[DFT (PBE)] Mn2CuZn (P4/mmm) (remark: not the ground state): computed energy gap = 0.0 eV
[r2SCAN meta-GGA] HfFe2SrO6 (R3), +2% (0001) biaxial strain: computed energy gap = 1.9 eV